First-principles data

Mn3Fe2Co2 (Fmmm), +2.4% [001] uniaxial strain by r2SCAN meta-GGA -> volume 12.9 Å³ per atom